Simulation summary

1. monoclinic ZrO2 in P21/c, Ti on Zr's site next to a vacancy of O, charge -1, spin 1/2, on the O site with 3 Zr at a mean 2.09 Å, about C1 symmetry, nucleus: Zr with 6 O at 2.04 to 2.29 Å, 3.36 Å from the atom with the most spin: PBEsol on HSE06 geometries (remark: hardly checked against measurements for such a metal; the isotropic part lacks core polarization) ⁹¹Zr dipolar hyperfine term T (A∥ = a$_{iso}$ + 2T) -1.30 MHz
2. ordered Hf$_{0.5}$Zr$_{0.5}$O$_{2}$ in #7, La dopant on a Zr site paired with a Ta dopant on a Hf site, polar orthorhombic phase, Hf and Zr in alternate (001) planes, charge +1, spin 1/2, about C1 symmetry, nucleus: Zr with 7 O at 2.02 to 2.27 Å, 2.12 Å from the atom with the most spin: DD-PBE0 on HSE06 geometries (remark: a lower, rearranged state exists; the isotropic part lacks core polarization) ⁹¹Zr dipolar hyperfine term T (A∥ = a$_{iso}$ + 2T) -0.86 MHz